formula; space group; theory; energy of formation [eV per atom]
AgCu2Al2; P3m1; r2SCAN meta-GGA; -0.12
MgP2; Pna21; DFT (PBEsol); -0.36
RuIrAu2; I-4m2; DFT-LDA; 0.45
Ta3Sb; Pm-3n; HSE06 hybrid DFT; -0.24